DFT results

A surface Mo atom (bonded to 10 Mo, and to S of the adsorbate; 0.1 Å above the adsorbate-free surface's top heavy atom) beside reacted MeSO3H (split into CH3OS (on Mo), O (on Mo) and OH (on Mo)) on bare Mo(110) (coverage 0.89 per nm²) was studied in RPBE ΔSCF on r²SCAN+rVV10 geometries (remark: its lab check passed, but had no case like this; other products may be lower), where its core-level Mo 3d5/2 binding energy (from the Fermi level, calibrated to one measured line) equals 227.67 eV and its core-level Mo 3d5/2 binding-energy shift (relative to the substrate's own line) equals -0.23 eV.